Calculated properties

Q: What does PBEsol+D3 give for BiFO$_{2}$Pb (space group P2$_{1}$/m, no. 11) (remark: doubtful)?
A: The hole mass (harmonic mean over directions) is 1.943 m_e.